{"formula": "an isolated pair of neutral Tc and Ag atoms", "case": "lowest electronic state found, spin-unrestricted", "xc": "scalar-relativistic r2SCAN", "expectation value of S² (2.4 Å apart)": 6.12}
{"formula": "Sn–Cs pair (neutral atoms, isolated)", "case": "unrestricted formalism, lowest electronic state obtained", "xc": "scalar-relativistic r2SCAN", "expectation value of S² (1.4 Å apart)": 0.76, "expectation value of S² (1.5 Å apart)": 0.76, "expectation value of S² (1.6 Å apart)": 0.76, "expectation value of S² (1.8 Å apart)": 0.76, "expectation value of S² (2 Å apart)": 0.76, "expectation value of S² (2.2 Å apart)": 0.76}
{"formula": "O–Co pair (neutral atoms, isolated)", "case": "unrestricted formalism, lowest electronic state obtained", "xc": "scalar-relativistic r2SCAN", "expectation value of S² (0.4 Å apart)": 3.83, "expectation value of S² (0.45 Å apart)": 3.75, "expectation value of S² (0.5 Å apart)": 3.75, "expectation value of S² (0.6 Å apart)": 3.75, "expectation value of S² (0.7 Å apart)": 3.75, "expectation value of S² (0.8 Å apart)": 3.75}
{"formula": "Zn–In pair (neutral atoms, isolated)", "case": "unrestricted formalism, lowest electronic state obtained", "xc": "scalar-relativistic r2SCAN", "expectation value of S² (1.3 Å apart)": 3.76, "expectation value of S² (1.4 Å apart)": 3.76, "expectation value of S² (1.5 Å apart)": 3.76, "expectation value of S² (1.6 Å apart)": 0.76, "expectation value of S² (1.8 Å apart)": 0.76, "expectation value of S² (2 Å apart)": 0.76}
{"formula": "In–Cs pair (neutral atoms, isolated)", "case": "unrestricted formalism, lowest electronic state obtained", "xc": "scalar-relativistic r2SCAN", "expectation value of S² (0.8 Å apart)": 2.50, "expectation value of S² (0.9 Å apart)": 2.01, "expectation value of S² (1 Å apart)": 2.02, "expectation value of S² (1.1 Å apart)": 2.02, "expectation value of S² (1.2 Å apart)": 2.02, "expectation value of S² (1.3 Å apart)": 2.02}
{"formula": "Te–Pt pair (neutral atoms, isolated)", "case": "unrestricted formalism, lowest electronic state obtained", "xc": "scalar-relativistic r2SCAN", "expectation value of S² (0.4 Å apart)": 2.01, "expectation value of S² (0.45 Å apart)": 0.00, "expectation value of S² (0.5 Å apart)": 0.00, "expectation value of S² (0.6 Å apart)": 2.02, "expectation value of S² (0.7 Å apart)": 0.00, "expectation value of S² (0.8 Å apart)": 0.00}
{"formula": "Fe–Au pair (neutral atoms, isolated)", "case": "unrestricted formalism, lowest electronic state obtained", "xc": "scalar-relativistic r2SCAN", "expectation value of S² (1.4 Å apart)": 3.76, "expectation value of S² (1.5 Å apart)": 8.77, "expectation value of S² (1.6 Å apart)": 8.77, "expectation value of S² (1.8 Å apart)": 8.78, "expectation value of S² (2 Å apart)": 8.77, "expectation value of S² (2.2 Å apart)": 8.77}
{"formula": "Cd–Ba pair (neutral atoms, isolated)", "case": "unrestricted formalism, lowest electronic state obtained", "xc": "scalar-relativistic r2SCAN", "expectation value of S² (2.4 Å apart)": 2.02, "expectation value of S² (2.6 Å apart)": 2.01, "expectation value of S² (2.8 Å apart)": 2.01, "expectation value of S² (3 Å apart)": 2.01, "expectation value of S² (3.25 Å apart)": 2.01, "expectation value of S² (3.5 Å apart)": 0.55}